r2SCAN+SOC run on NiCuAl2 [Fm-3m], Zn substituting for Cu, 1 in 8 (remark: doubtful: it includes the strain energy of another functional's geometry) finished: substitution energy = 0.89 eV
LDA run on Zn₂Ni₃Y [Cmmm], neutral O in an interstitial position, periodic cell with 36 atoms finished: density of states within about 0.4 eV of the Fermi level = 0.629 states/eV per atom